Calculated properties

[dielectric-dependent range-separated hybrid r²SCAN] adjacent substitutional niobium (on the molybdenum site) and phosphorus (on the sulfur site) in free-standing monolayer 2H-MoS2: most stable charge with Fermi level in mid gap = -1 e, highest stable charge = 1 e, lowest stable charge = -2 e
[HSE06 hybrid DFT] Si vacancy near the interface of coherently strained Ge on Si(001), 2.1 Å into the Si from interface 1, at a site bonded to 4 Si, Fermi level at the VBM of Ge, against Si (remark: one site in one model; a nearby site is lower; not checked against measurements): formation energy (charge -2) = 3.40 eV
[PBEsol (partly with r²SCAN force constants) + T-matrix and Boltzmann transport] IGZO (R3m, No. 160), silver replacing zinc, ordered host, defect charge +1, carrier scattering of phonons omitted, direction-averaged (remark: the same calculation in r2SCAN missed its lab check on dopants that give free carriers; the defect's scattering is probably a little low; the real, disordered material conducts heat much less well): threshold defect concentration (lowering the lattice thermal conductivity at 300 K by 10%) = 2.6e+19 cm⁻³, threshold defect concentration (lowering the lattice thermal conductivity at 300 K by 50%) = 7.4e+20 cm⁻³
[RPBE on r²SCAN geometries] hafnium metal (P63/mmc, No. 194), Cd impurity (remark: the same calculation in r2SCAN missed its lab check on differences between solutes): equilibrium activation energy of diffusion by vacancies, from its most stable site = 3.03 eV
[r2SCAN meta-GGA] In-Ga-Zn oxide (amorphous, 3:2:1 metal atomic ratio), O atom (bonded to 1 In and 2 Ga; 2.56 Å from the defect) at interstitial H (charge -1; as H on metal; nearest metals In at 1.8 Å, Ga at 2.4 Å, Ga at 2.9 Å, In at 2.9 Å and Zn at 3.0 Å) (remark: such values missed their lab check; a learned potential made the glass; usually not the lowest form at this charge): quadrupole coupling C_Q of ¹⁷O = 5.77 MHz, field-gradient asymmetry η = 0.24
[PBEsol ΔSCF on r²SCAN+rVV10 geometries] clean TiN(100), surface Ti atom (bonded to 5 N, and to Cl of the adsorbate; 0.1 Å below the adsorbate-free surface's top heavy atom; one of 2 alike) beside reacted SiMe2Cl2 (split into C2H6ClSi (on Ti) and Cl (on Ti)), at a coverage of 0.86/nm² (remark: its lab check passed, but had no case like this; its calibration, in a metal, may not carry over; other products may be lower): core-level Ti 2p3/2 binding energy (from the Fermi level, calibrated to one measured line) = 454.95 eV
[ωB97M-V/C-PCM//B3LYP-D4] HF attack on SiF3-CH2CH2SiH3 (a cluster representing SiC or SiCO) in water leading to Si–C cleavage, associative attack at 1 molar etchant, with 3 more water molecules included explicitly (remark: this method missed its lab check): Gibbs energy of the reactant complex relative to the separated reactants (25 °C) = 37.5 kJ/mol, Gibbs energy of the first transition state relative to the separated reactants (Si-F forms and 2 H transfers, 25 °C) = 58.6 kJ/mol, Gibbs energy of the intermediate relative to the separated reactants (adduct, 25 °C) = 40.3 kJ/mol, Gibbs energy of the second transition state relative to the separated reactants (Si-O forms, Si-C breaks and 2 H transfers, 25 °C) = 145.1 kJ/mol, Gibbs energy of the product complex relative to the separated reactants (25 °C) = -72.2 kJ/mol
[harmonic transition-state theory on optB88-vdW//rev-vdW-DF2] AlH3(N(CH3)3)(a) → AlH2(N(CH3)3)(a) + H(a) over Ir (111) at a Cl precoverage of 6.8 per nm², simulation cell of 1.03 nm² in the surface plane (remark: the same calculation in rev-vdW-DF2 missed its lab check on clean surfaces' barriers; the saddle has no imaginary mode on a rigid slab; may be too fast, as any rise to the separated fragments isn't counted): log10 of the reaction probability per collision from the gas (300 °C, if the layer doesn't block it) = 0.0
[r²SCAN with HSE06 band edges] ordered AlSb0.125As0.875 (F-43m, No. 216), phosphorus replacing antimony, atomically ordered alloy: only stable charge = 0.00 e
[DFT (PBEsol)] otherwise hydrogen-terminated Si(110) surface, band of the wag of AsH2 bonded to Ge (mixed with the bend of GeH bonded to Ge and two Si; rock of AsH2 bonded to Ge; one mode per cell) at the reacting site after the step AsH3(g) → AsH2* + H* (at two bonded surface atoms (bare Ge and bare Ge)), lateral cell size 1.3 nm² (remark: the product may have lower forms): harmonic wavenumber = 541 cm-1
[HSE06 hybrid DFT] V_O close to the interface in SiO2/Si(001) model 3, site in the amorphous SiO2 film, 0.4 Å off interface 1, CN = 2 (Si) (remark: one site in one model; this method missed its lab check): effective correlation energy U (charge +1) = -2.82 eV
[PBE0-D3(BJ)//ωB97X-D3(BJ)] gaseous Cr(CO)5(OH2), name: aquapentacarbonylchromium (remark: not checked against measurements; the double hybrid and the other functionals disagree): vertical ionization energy = 7.66 eV, adiabatic ionization energy = 7.29 eV, vertical electron affinity = 0.91 eV
[r²SCAN+rVV10] amorphous-phase Hf2Si2O5N2, reaction Hf-O + NH3 → Hf-NH2 + H-O of one molecule with one Hf-O bond, at one representative 2.03 Å Hf–O bond, attacked Hf coordinated by 5 O and 1 N, leaving O by 1 Si and 2 Hf at 84° and 131° to that bond (remark: this method missed its lab check on reaction energies; a learned potential made the glass; other bonds change too; the search is unsure in glasses with a metal; the attacked bond doesn't fully break): free energy of reaction (each gas at 1 bar, 25 °C) = 1.92 eV, free energy of reaction (each gas at 1 bar, 400 °C) = 2.59 eV, free energy of reaction (each gas at 1 bar, 900 °C) = 3.43 eV
[ωB97M-V//ωB97X-D3(BJ)] gas-phase dissociation V(SiMe3)Cl3 → V(SiMe3)Cl2 + Cl (remark: not checked against measurements): bond dissociation energy at 0 K = 3.54 eV
[HSE06 hybrid DFT] InAlP2 (P-4m2), As on P's site, with the pure elements as reservoirs (remark: not checked against measurements): formation energy with Fermi level in mid gap = 0.14 eV, most stable charge with Fermi level in mid gap = 0.00 e, formation energy with Fermi level at valence band top (charge 0) = 0.14 eV
[RPBE//rev-vdW-DF2] SiN(CH3)2* + H* → HN(CH3)2* + Si* on CoSi2 (110), mixed Co–Si terminated surface (remark: not checked against measurements): reaction energy (each species adsorbed separately) = 0.38 eV
[G0W0@ωB97X-D3(BJ)//ωB97X-D3(BJ)] gaseous BEtCl2, name: dichloro(ethyl)borane (remark: not checked against measurements): binding energy of occupied level 10 (counted from the highest, with levels of like energy grouped) = 21.1 eV, binding energy of occupied level 11 (counted from the highest, with levels of like energy grouped) = 24.6 eV, binding energy of occupied level 12 (counted from the highest, with levels of like energy grouped) = 25.4 eV, binding energy of occupied level 13 (counted from the highest, with levels of like energy grouped) = 26.4 eV
[ωB97M-V/SMD//B3LYP-D4] B-O hydrolysis in [BF3-OSiH3]⁻, a cluster representing borosilicate glass (aq), neat H₂O, direct path not via an adduct, 3 added explicit H₂O (remark: this method missed its lab check): electronic energy of the reactant complex relative to the separated reactants = -33.8 kJ/mol, electronic energy of the transition state relative to the separated reactants (B-O forms and B-O breaks) = 126.5 kJ/mol, electronic energy of the product complex relative to the separated reactants = -20.7 kJ/mol
[DD-RSH-CAM] ordered GeSe0.75S0.25 (P-1, No. 2), ruthenium interstitial, atomically ordered alloy (remark: a lower state may be missing; this method missed its lab check): highest stable charge = 2 e, lowest stable charge = -2 e
[r2SCAN meta-GGA] ZrN (Fm-3m), interstitial P, most stable site, P takes a site of N and pushes that atom out, P next to 1 N, host N displaced off the lattice sites (remark: rough, from a coarse k-mesh): relaxation volume = 20.9 Å³
[DD-r²SCAN] MgO (Fm-3m), interstitial O, net spin 1 μB at charge -1 and 0 μB at charge -2 (remark: one charge is never the lowest (negative U); one vibration describes it poorly; such values missed their lab check): Huang Rhys factor (charge -1, from the geometry of charge -2) = 59, effective phonon energy (charge -1, along the -1/-2 configuration coordinate) = 40 meV, Huang Rhys factor (charge -2, from the geometry of charge -1) = 56, effective phonon energy (charge -2, along the -1/-2 configuration coordinate) = 49 meV, emission width at 0 K (hole capture at charge -2) = 0.61 eV
[DD-PBE0 on HSE06 geometries] monoclinic zirconium oxide (P21/c, No. 14), gallium–nitrogen complex (Ga_Zr–N_O), charge +1, spin 1/2, on the O site with 3 Zr at a mean 2.09 Å, about C1 symmetry, nucleus: O with 3 Zr at 2.11 to 2.22 Å, 2.73 Å from the atom with the most spin (remark: this charge is never the stable one): isotropic ¹⁷O hyperfine coupling a = -5.34 MHz, axial ¹⁷O hyperfine coupling b (A∥ = a + 2b) = -3.85 MHz, quadrupole coupling eQVzz/h of ¹⁷O = -0.43 MHz, net spin on the atom (in its Voronoi cell) = 0.021 electrons
[HSE06 hybrid DFT] monoclinic hafnium dioxide (P21/c, No. 14), lutetium–tantalum complex (Lu_Hf–Ta_Hf), charge -1, spin 1/2, about C1 symmetry, nucleus: O with 1 Ta at 2.03 Å and 2 Hf at 2.07 to 2.12 Å, 2.03 Å from the atom with the most spin: principal ¹⁷O hyperfine value (smallest in size) = -2.56 MHz, principal ¹⁷O hyperfine value (middle in size) = 6.37 MHz, principal ¹⁷O hyperfine value (largest in size) = 8.41 MHz, core-polarization part of the isotropic ¹⁷O hyperfine coupling = 0.70 MHz
[r²SCAN+rVV10] (10-10) surface of AlN with one OH group bonded to each outermost aluminum and one hydrogen atom to each outermost nitrogen, gain peak (mostly the antisymmetric N-C stretch of CH3 bonded to N) in the infrared difference spectrum (after less before, reacting groups only, field normal to the surface, 20 cm-1 line width) of the step O-H* + Hf(NMe2)4 → O-Hf(NMe2)3* + HNMe2, lateral cell size 0.9 nm² (remark: not checked against measurements; noisy force constants; the product may have lower forms): infrared intensity gained (per cell, as that of one line of the same height) = 16 km/mol